When the (110) surface of RuCoCu2 (P4/mmm) (3.5 Å film) is calculated with DFT (PBEsol), the magnetic moment is 0.76 μB/atom.